First-principles data

Cd2PtAg in P4/mmm (on the lattice of Mg2PtAg) was studied in WC (remark: doubtful), where its Fermi-surface average of v_F equals 8.545 10⁵ m/s.
Ag4BrI3 in No. 121 was studied in SevenNet-0 (machine-learned potential) (remark: without LO-TO splitting), where its highest-frequency Γ mode without LO–TO splitting equals 107 1/cm.
Ag2InTi in No. 225 was studied in LDA+SOC (remark: doubtful: it includes the strain energy of another functional's geometry), where its ΔH_f equals -0.05 eV atom⁻¹.
Within hybrid DFT (HSE06), NbO6Pb2Ti in No. 123 ((001)-plane biaxial strain: -1%) is found to have a computed bandgap energy of 0.00 eV.
AtH4N in No. 44 ((001)-plane biaxial strain: -2%) was studied in DFT (r2SCAN), where its volume equals 16.9 A^3/atom.
Within DFT (r2SCAN), Mn2FeAl in P4/mmm (remark: doubtful: it relaxed to a cell whose proportions differ from the given one's by over 8%) is found to have a computed bandgap energy of 0.00 eV.
BiCu4 in No. 87 was studied in DFT (r2SCAN), where its volume equals 14.9 A^3/atom.
Within vdW-DF, MgZn2O3 in P3m1 is found to have a volume of 12.8 A^3/atom.
Within MACE-MPA-0 (machine-learned potential), AgCuSSe3SiSr in No. 1 (remark: without LO-TO splitting) is found to have a highest-frequency Γ mode without LO–TO splitting of 439 1/cm.
Within PET-OMat-S (machine-learned potential), Ca2MnO6Zr in No. 225 (remark: not the ground state) is found to have a lowest zone-centre optic mode frequency (negative when imaginary) of -203.2 1/cm.
Within BEEF-vdW, HfZrTiS6 in P312 is found to have a ΔH_f of -1.53 eV atom⁻¹.
Within DFT-PBEsol, Li2TlBiI4Br2 in P1 is found to have a bulk modulus B of 12 GPa.
Within PBEsol+DMFT, BCGd2Rh6 in No. 225 is found to have a maximum long-time d-shell magnetic moment in the paramagnetic phase of 0.096 μ_B, a largest equal-time local magnetic moment of any d shell of 1.232 μ_B and a mass enhancement m*/m of 1.156.
CsK2O8P2Sc in No. 164 was studied in hybrid DFT (HSE06), where its computed bandgap energy equals 6.19 eV.
Within BLYP, MnVCo6Ga4 in C2/m is found to have a near-Fermi-level density of states (DOS, window half-width ≈ 0.4 eV) of 0.633 states/eV per atom, a spin polarization around the Fermi energy of 28.72 % and a max. atomic spin moment m_s of 2.831 μ_B.
Ru3Ti in No. 194 (lattice parameters set to MoRu3 values) was studied in hybrid DFT (HSE06) (remark: without LO-TO splitting), where its highest-frequency Γ mode without LO–TO splitting equals 240 1/cm.